Simulation summary

* Ti-decorated Σ5 (310)[001] symmetric tilt GB in face-centred cubic Cu, replacing Cu, 1.24 solute atoms per nm²: LDA magnetic moment of the Ti solute 0.00 μB